First-principles data

transition-state theory on HSE06-D3(BJ)//r2SCAN+rVV10 run on H-Ge(110) surface with each top Ge atom singly terminated, etch step (*Ge)(*GeH)2GeH + HF(g) + H2O(g) → (*Ge)(*GeH)2GeF + H2(g) + H2O(g) (HF replacing H, with H2O as the proton's relay), 1.36 nm² surface cell (remark: r2SCAN+rVV10 missed its lab check on barriers) finished: log₁₀[k(25 °C)/s⁻¹] for reaction from the adsorbed complex = -15.5, log₁₀[k(250 °C)/s⁻¹] for reaction from the adsorbed complex = -4.2, log₁₀[k(600 °C)/s⁻¹] for reaction from the adsorbed complex = 1.8
PBEsol (partly with r2SCAN force constants) + T-matrix and Boltzmann transport run on cubic BAs in F-43m, Cu on B's site, charge -2, no free-carrier scattering, 1e20 defects/cm³ (remark: the same calculation in r2SCAN missed its lab check on dopants that give free carriers) finished: mode-averaged phonon scattering rate at 1.5 THz due solely to defect-induced mass disorder = 0.14 ns⁻¹, mode-averaged phonon scattering rate at 2 THz due solely to defect-induced mass disorder = 0.51 ns⁻¹, mode-averaged phonon scattering rate at 3 THz due solely to defect-induced mass disorder = 4.6 ns⁻¹, mode-averaged phonon scattering rate at 4 THz due solely to defect-induced mass disorder = 31 ns⁻¹, mode-averaged phonon scattering rate at 6 THz due solely to defect-induced mass disorder = 16 ns⁻¹, mode-averaged phonon scattering rate at 8 THz due solely to defect-induced mass disorder = 8.1 ns⁻¹
transition-state theory on HSE06-D3(BJ)//r2SCAN+rVV10 run on methylated amorphous SiO2 (a model of SiOCH), with 2.8 Si-CH3 and 1.4 OH per nm², RuO4 adsorbed on a full inhibitor layer of HCOOH (bound by HCOOH + OH* → CHO2* + H2O; 1.4 per nm²), 1.45 nm² cell (remark: not checked against measurements; one patch of a glass that a learned potential made; the slab may have a lower form; with estimated vibrations) finished: Arrhenius activation energy of molecular desorption at 250 °C = 0.49 eV, base-10 logarithm of the rate constant for desorption of the intact molecule in s⁻¹ at 150 °C = 9.6, base-10 logarithm of the rate constant for desorption of the intact molecule in s⁻¹ at 250 °C = 10.7, base-10 logarithm of the rate constant for desorption of the intact molecule in s⁻¹ at 350 °C = 11.4
harmonic transition-state theory on RPBE//rev-vdW-DF2 run on the reaction SiCl3F* → SiCl3* + F* on Co/Si-terminated CoSi(100) (remark: DFT didn't follow the whole path) finished: base-10 logarithm of the per-site reverse rate constant in s⁻¹ at 300 °C and unit coverages = 2.7, log₁₀ of the surface reaction probability per collision from the gas phase at 300 °C = -10.8
RPBE//rev-vdW-DF2 run on an adlayer of atomic Mo on Mo/Si-terminated tetragonal MoSi2(110), 1.25 nm² cell (remark: not checked against measurements; at best metastable in rev-vdW-DF2) finished: mean formation energy per adsorbate at 17.6 per nm², against Mo(s) = 0.74 eV
r2SCAN ΔSCF on r2SCAN+rVV10 geometries run on hydroxylated m-HfO2(-111) with terminal and bridging OH coverages of 2.3 and 2.3 nm⁻², O atom (bonded to H and C; accepting an H bond from O) of intact adsorbed hexafluoroacetylacetone (enol), adsorbed at an areal density of 0.76/nm² (remark: not checked against measurements; at best metastable, as a reacted form is lower; a bond of the surface opens) finished: core-level O 1s binding-energy shift (relative to O bonded to H and C in gaseous Hhfac) = -1.68 eV, initial-state part of the O 1s shift (relative to O bonded to H and C in gaseous Hhfac) = -0.70 eV, final-state (screening) part of the O 1s shift (relative to O bonded to H and C in gaseous Hhfac) = -0.98 eV
r2SCAN ΔSCF on r2SCAN+rVV10 geometries run on clean Si(100)-p(2×2) surface with asymmetric dimers, C atom (in C9H24HfN3; bonded to 3 H and N; one of 3 alike) of the adsorbed product of the step Hf(NEtMe)4 → Hf(NEtMe)3* + NEtMe*, adsorbed at an areal density of 0.85/nm² (remark: not checked against measurements; the product may have lower forms) finished: E_B(C 1s) − E_B(C 1s of C bonded to 3 H and one N in gaseous TEMAH) = 0.25 eV, C 1s binding energy shift excluding final-state screening, with respect to C bonded to 3 H and N in gas-phase TEMAHf = 1.76 eV, ΔBE_final-state(C 1s) relative to C bonded to 3 H and N in TEMAHf(g) = -1.51 eV
rev-vdW-DF2 run on one Ru atom filling a single Ti vacancy 1.0 Å beneath the Si-terminated (111) facet of TiSi2 (C54), axes chosen so that a < b < c (remark: this method missed its lab check on pure metals; the clean surface is partly reconstructed) finished: reaction energy ΔE for host + Ru(s) → Ru-substituted host + Ti(s) = -0.03 eV, segregation energy ΔE_seg referenced to a like site 4.7 Å beneath the surface (negative values favour this site) = -0.77 eV
r2SCAN+rVV10 on r2SCAN geometries run on yttrium interstitial in hydrogenated silicon nitride glass (SiN:H), 20 at.% hydrogen, net charge +2, Fermi energy at midgap, cell average over ground-state sites (remark: not checked against measurements; the glass is a bond-switching model; charge or spin leaves the guest in some cells) finished: incorporation energy with respect to bulk Y = -0.50 eV, solution energy relative to a free Y atom = -4.84 eV
DFT (PBEsol) run on F segregated to the Σ7 (21-30)[0001] symmetric tilt GB in hexagonal close-packed Ru, number of solute atoms per unit GB area = 1.64 nm⁻² (remark: the same calculation in r2SCAN missed its lab check) finished: impurity segregation energy at its preferred segregation site, relative to its preferred site in bulk ruthenium (negative if bound) = -2.23 eV
r2SCAN with spin–orbit coupling + Boltzmann transport with a constant mean free path run on ZrPt in Cmcm, r2SCAN structure, axes a < c < b (remark: the same calculation in r2SCAN missed its lab check; the lattice has imaginary phonons at 295 K in one or more functionals) finished: ordinary R_H (B ∥ a, B → 0, 295 K) = -3.54 ×10⁻¹⁰ m³/C, ordinary low-field Hall coefficient R_H for B ∥ b at 295 K (negative for electrons) = -2.15 ×10⁻¹⁰ m³/C, ordinary Hall coefficient R_0 in the low-field limit (T = 295 K, H ∥ c, negative for electrons) = -0.797 ×10⁻¹⁰ m³/C, low-field ordinary Hall constant at 295 K, averaged over field directions (positive if hole-like) = -2.16 ×10⁻¹⁰ m³/C
harmonic transition-state theory on optB88-vdW//rev-vdW-DF2 run on the reaction Ta(N(CH3)2)N* → TaN* + N(CH3)2* on N-terminated ε-TaN(10-11) (remark: the same calculation in rev-vdW-DF2 missed its lab check on barriers) finished: log10(k_f/s⁻¹) at 200 °C = 5.5, log10(k_f/s⁻¹) at 300 °C = 6.7, log10(k_f/s⁻¹) at 400 °C = 7.5, base-10 logarithm of the per-site reverse rate constant in s⁻¹ at 300 °C and unit coverages = 7.7
PBEsol on r2SCAN geometries run on NiAl (nickel monoaluminide) in Pm-3m, vacancy-assisted Rh migration, on the Al sublattice, in a pair with one Al vacancy (remark: the same calculation in r2SCAN missed its lab check; a lower, disordered structure isn't counted; an upper bound) finished: E_a for diffusion at constant c_v = 1.94 eV
RPBE//rev-vdW-DF2 run on Mo(N(CH3)2)2 adsorbed on Mo(321) (remark: the same calculation in rev-vdW-DF2 missed its lab check) finished: formation energy taking Mo(s), CH4(g), NH3(g) and H2(g) as the reference states = 3.84 eV
r2SCAN on r2SCAN+rVV10 geometries run on a-TiSi2O6, one H2 molecule, site of lowest insertion energy in one supercell, nearest atom of the unperturbed glass 2.84 Å from its center, tightest contact H–O 2.82 Å (remark: not checked against measurements; a learned potential made the glass; bonds of the glass change; counted from a lower form of the glass) finished: E_sol (vs. free gas, < 0 if bound) = -0.04 eV
harmonic transition-state theory on optB88-vdW//rev-vdW-DF2 run on reaction Al(N(CH3)2)2(EtCp)* → Al(N(CH3)2)2* + (EtCp)* on Al/Ir-terminated IrAl(110) (remark: the same calculation in rev-vdW-DF2 missed its lab check on barriers) finished: log10(k_f/s⁻¹) at 200 °C = 7.5, log10(k_f/s⁻¹) at 300 °C = 8.6, log10(k_f/s⁻¹) at 400 °C = 9.4, base-10 logarithm of the per-site reverse rate constant in s⁻¹ at 300 °C and unit coverages = 1.5, log₁₀ of the surface reaction probability per collision from the gas phase at 300 °C = 0.0
unimolecular rate theory on r2SCAN-D4//PBE0-D3(BJ) run on gaseous MoF5, 10 Pa in 100 Pa N2 (remark: the same calculation in ωB97M-V missed its lab check on main-group rates; faster routes may be missing) finished: log10 of the upper limit to the total single-step unimolecular decomposition rate in s⁻¹ at 100 °C = -44.1, log10 of the upper limit to the total single-step unimolecular decomposition rate in s⁻¹ at 200 °C = -29.7, log10 of the upper limit to the total single-step unimolecular decomposition rate in s⁻¹ at 300 °C = -21.5, log10 of the upper limit to the total single-step unimolecular decomposition rate in s⁻¹ at 400 °C = -15.8
DFT (r2SCAN) run on amorphous InGaZnO4 (cooled at 3 K/ps), O atom (bonded to 2 In, 1 Ga and 1 Zn; 3.45 Å from the defect) at an O vacancy holding one H (charge +1; as H on metal; the missing O was bonded to 1 Ga and 3 Zn; nearest metals Ga at 1.8 Å, Zn at 1.9 Å, Zn at 2.9 Å, Zn at 3.1 Å and Ga at 3.3 Å) (remark: not checked against measurements; a learned potential made the glass; includes a lasting rearrangement of the glass; without the cell's charged background, about 0.2 eV higher per unit of positive charge; with the core hole its sign may differ) finished: initial-state O 1s core-level binding energy shift relative to the O average in the defect-free film = -0.03 eV, O 1s binding energy shift in the initial-state approximation, relative to the same atom without the defect = 0.04 eV
ωB97M-V//ωB97X-D3(BJ) run on gas-phase dissociative electron attachment e⁻ + WCpH → WH⁻ + Cp (remark: not checked against measurements) finished: thermochemical onset at 0 K = 3.14 eV
hybrid DFT (HSE06) run on rutile titanium dioxide, Ti vacancy (V_Ti), -3 charge state, S = 1/2, symmetry close to C1 (remark: this charge is never the stable one) finished: spin population summed over all O atoms = 1.07 electrons, spin population summed over all Ti atoms = -0.07 electrons
rev-vdW-DF2 run on β-Si3N4(0001) covered with NH2 (6.0 nm⁻²) and NH (6.0 nm⁻²), band of the N-H stretch of weakly hydrogen-bonded NH2 bonded to Hf and Si (one mode per cell) at the reacting site before the step N-HfCl3* + NH3 → N-HfCl2(NH2)* + HCl (earlier: HfCl4 binds at N-H and loses Cl as HCl), cell area 1.5 nm² (remark: not checked against measurements) finished: integrated IR absorption intensity per cell, polarised along the surface normal = 29 km/mol
DFT (r2SCAN) run on amorphous In-Ga-Zn oxide (In:Ga:Zn = 4:1:1), Ga atom (bonded to 4 O; to 5 O without the defect; 2.79 Å from the defect) at an O vacancy (charge +2; the missing O was bonded to 2 In and 2 Ga; nearest metals Ga at 2.2 Å, In at 2.3 Å, In at 2.5 Å, Ga at 2.8 Å and Zn at 3.3 Å) (remark: such values missed their lab check; a learned potential made the glass; includes a lasting rearrangement of the glass) finished: ⁷¹Ga quadrupolar coupling constant C_Q = 23.1 MHz, EFG tensor asymmetry = 0.81
r2SCAN+rVV10//rev-vdW-DF2 run on Al(CH3CH(CH2)CH3)2(acac) adsorbed on Al-terminated θ-CuAl2(001), acac: acetylacetonate (remark: the same calculation in rev-vdW-DF2 missed its lab check on binding energies) finished: adsorption free energy in the harmonic approximation at 200 °C and 10 Pa = -0.38 eV, adsorption free energy in the harmonic approximation at 300 °C and 10 Pa = -0.03 eV, adsorption free energy in the harmonic approximation at 400 °C and 10 Pa = 0.32 eV
r2SCAN-D4/SMD//B3LYP-D4 with no outer waters run on the aqueous equilibrium [Sn(H2O)5]²⁺ + C3H4N2 ⇌ [Sn(C3H4N2)(H2O)3]²⁺ + 2 H2O, ligand, in any protonation state: imidazole (remark: the same calculation in ωB97M-V/SMD missed its lab check; the method's mean absolute error on like measurements is 8.8 log units) finished: binding constant expressed as log10 K at 25 °C = 4.6